[DFT-LDA] monoclinic NbMoCr3C2 in Cm: density of states within about 0.4 eV of the Fermi energy = 0.700 states/eV per atom
[DFT (PBEsol)] hexagonal Mo2Ir3Rh3 in P-6m2, iron incorporated on the iridium sublattice, on 1 of 9 sublattice sites: density of states within about 0.4 eV of the Fermi energy = 0.719 states/eV per atom, spin polarization near EF = 2.15 %, net spin magnetization integrated over the cell = 0.750 Bohr magnetons, maximum spin magnetic moment on a single atom = 1.066 Bohr magnetons
[r2SCAN+rVV10] orthorhombic Ti3W in Cmcm, neutral tungsten-on-titanium antisite (14-fold site), 32-atom simulation cell: density of states within about 0.4 eV of the Fermi energy = 1.364 states/eV per atom
[r2SCAN meta-GGA] orthorhombic Nb14WRh in Cmmm, neutral helium at an interstitial site, 32-atom simulation cell: density of states within about 0.4 eV of the Fermi energy = 0.926 states/eV per atom
[r2SCAN meta-GGA] γ′-TaCo3, arsenic incorporated on the tantalum sublattice, on 1 of 8 sublattice sites: density of states within about 0.4 eV of the Fermi energy = 0.825 states/eV per atom
[DFT (PBEsol)] trigonal NbGe2 in P3212, silver incorporated on the germanium sublattice, on 1 of 18 sublattice sites: density of states within about 0.4 eV of the Fermi energy = 0.345 states/eV per atom
[r2SCAN+SOC] hexagonal Sc6CrTe2 in P-62m, iodine incorporated on the tellurium sublattice, on 1 of 6 sublattice sites: density of states within about 0.4 eV of the Fermi energy = 0.742 states/eV per atom
[HSE06 hybrid DFT] tetragonal VSiSb in P4/nmm, neutral silicon-on-antimony antisite, 24-atom simulation cell: density of states within about 0.4 eV of the Fermi energy = 0.233 states/eV per atom
[r2SCAN+D3(BJ)-ATM] Sc5S7 in C2/m, Se substituting for S (site 4 of 4), 1 in 21: density of states within about 0.4 eV of the Fermi energy = 0.238 states/eV per atom
[optB88-vdW] trigonal TiTa2WN4 in P3m1: density of states within about 0.4 eV of the Fermi energy = 0.257 states/eV per atom
[r2SCAN+SOC] Ti5Ge3 in P63/mcm, Rh substituting for Ti (15-fold site), 1 in 20: density of states within about 0.4 eV of the Fermi energy = 0.717 states/eV per atom
[r2SCAN meta-GGA] rhombohedral La2MnIr3 in R-3m, neutral manganese vacancy, 24-atom simulation cell: density of states within about 0.4 eV of the Fermi energy = 0.635 states/eV per atom, spin polarization near EF = -2.05 %, net spin magnetization integrated over the cell = 10.27 Bohr magnetons, maximum spin magnetic moment on a single atom = 3.644 Bohr magnetons
[r2SCAN meta-GGA] tetragonal Sc5CuZn4 in P4/mmm, neutral scandium vacancy (site 1 of 3), 40-atom simulation cell: density of states within about 0.4 eV of the Fermi energy = 0.741 states/eV per atom
[DFT (PBEsol)] triclinic LaAu9Zn3 in P-1: density of states within about 0.4 eV of the Fermi energy = 0.352 states/eV per atom
[HSE12s] Y5Ir3 in P63/mcm: density of states within about 0.4 eV of the Fermi energy = 0.606 states/eV per atom
[r2SCAN meta-GGA] tetragonal Nb2Ir9Rh in P4/mmm, neutral iridium vacancy (site 4 of 4), 48-atom simulation cell: density of states within about 0.4 eV of the Fermi energy = 0.772 states/eV per atom
[TM] Co2AlSi2 in P-3m1, Na substituting for Si, 25% Na: density of states within about 0.4 eV of the Fermi energy = 0.647 states/eV per atom
[r2SCAN meta-GGA] monoclinic Nb4CoPt3Ge4 in Pm: density of states within about 0.4 eV of the Fermi energy = 0.570 states/eV per atom, NbCoGe–NbPtGe mixing energy (Pnma endmembers as reference) = 0.654 meV/atom
[DFT-LDA] Cr3Al in Pm-3n: density of states within about 0.4 eV of the Fermi energy = 0.668 states/eV per atom
[DFT (PBEsol)] orthorhombic Ti3FeN in Cmcm: density of states within about 0.4 eV of the Fermi energy = 0.765 states/eV per atom
[HSE06 hybrid DFT] HfNbN2 in Pbcm, neutral N vacancy (next to 4 Hf and 2 Nb), 32-atom cell: density of states within about 0.4 eV of the Fermi energy = 0.243 states/eV per atom
[r2SCAN+rVV10] cubic Hf4BC3 in Pm-3m: density of states within about 0.4 eV of the Fermi energy = 0.247 states/eV per atom
[HISS] tetragonal Mg2PdBi in P4/mmm: density of states within about 0.4 eV of the Fermi energy = 0.295 states/eV per atom
[r2SCAN meta-GGA] Hf6PdSb in Pm-3: density of states within about 0.4 eV of the Fermi energy = 0.886 states/eV per atom, Hill-averaged shear modulus GH = 58.39 GPa, E_Hill = 151.4 GPa, elastic stiffness coefficient c11 = 232.1 GPa, elastic stiffness coefficient c12 = 70.49 GPa, elastic stiffness coefficient c44 = 46.87 GPa